{"formula": "CH2CH* dissociation to C2H2* + H* at the (10-15) surface of ruthenium", "xc": "harmonic transition-state theory on RPBE//rev-vdW-DF2", "log10 of the rate constant of the forward reaction in s⁻¹ at 200 °C": 10.0, "log10 of the rate constant of the forward reaction in s⁻¹ at 300 °C": 10.5, "log10 of the rate constant of the forward reaction in s⁻¹ at 400 °C": 10.9, "log10 of the reverse rate constant in s⁻¹ at 300 °C, per site at unit coverages": 4.3}
{"formula": "the reaction CH3O* → CH3* + O* on Mo(110)", "xc": "harmonic transition-state theory on optB88-vdW//rev-vdW-DF2", "remark": "the same calculation in rev-vdW-DF2 missed its lab check on barriers; a stray imaginary mode, so a lower structure may lie near", "log10 of the rate constant of the forward reaction in s⁻¹ at 200 °C": 2.3, "log10 of the rate constant of the forward reaction in s⁻¹ at 300 °C": 4.3, "log10 of the rate constant of the forward reaction in s⁻¹ at 400 °C": 5.8, "log10 of the reverse rate constant in s⁻¹ at 300 °C, per site at unit coverages": -9.0}
{"formula": "reaction Rh(CH2CHCHCH2)(Cp)* → Rh(CH2CHCHCH2)* + (Cp)* on Rh(211)", "xc": "harmonic transition-state theory on RPBE//rev-vdW-DF2", "remark": "no saddle, and the path may rise further", "log10 of the rate constant of the forward reaction in s⁻¹ at 200 °C": 12.4, "log10 of the rate constant of the forward reaction in s⁻¹ at 300 °C": 12.5, "log10 of the rate constant of the forward reaction in s⁻¹ at 400 °C": 12.6, "log10 of the reverse rate constant in s⁻¹ at 300 °C, per site at unit coverages": -0.4, "common logarithm of the reaction probability per molecule striking the surface from the gas at 300 °C": 0.0}